First-principles data

We ran r2SCAN+D3(BJ)-ATM on aluminum substituting for mercury (Al$_\text{Hg}$) (site 1 of 2) in tetragonal B1 Cu1 Hg2 S4 (space group I$\bar{4}$, no. 82) (site fraction 1/8) and found that its computed maximum gap around the Fermi energy is 0.463 eV and its computed energy gap between occupied and unoccupied states is 0.000 eV. We ran r2SCAN+D4 on the (100) face of tetragonal Al1 In4 P5 (space group I$\bar{4}$m2, no. 119) (8.2 Å slab) and found that its electron affinity (EA) is 3.9 eV.